- cubic BAs, Zn-for-B substitution, charge -1, atom: B with 4 As at 2.05 to 2.08 Å, 3.4 Å from the defect: HSE06 ΔSCF on r²SCAN geometries (remark: such values missed their lab check, which had only other elements) ΔBE(B 1s) vs. defect-free bulk -0.43 eV